When Al substituting for Ge (site 2 of 2) in Ge3N4 [P31c] (1 in 12) is calculated with PET-OMat-S (machine-learned potential), the substitution energy E_sub is -1.54 eV.
We ran AM05 on AlIn₂Sc₂N₅ [Imm2] (remark: doubtful: it includes the strain energy of another functional's geometry) and found that its ΔH_f is -1.00 eV/atom.